Computed values

crystal	system	theory	remark	ΔE$_{rxn}$ (separated reactants → adsorbed products) [eV]
bare Mo(110)	reaction MoOCl4 → MoOCl3* + Cl* at a full inhibitor layer of ethanol (bound by EtOH → C2H5O* + ½ H2; 5.9 per nm²), less one molecule per cell,, 1.54 nm² cell	rev-vdW-DF2//r²SCAN+rVV10	not checked against measurements; other bonds change too; the inhibitors move aside, over an unknown barrier; the reference layer relaxed to a lower form	-4.24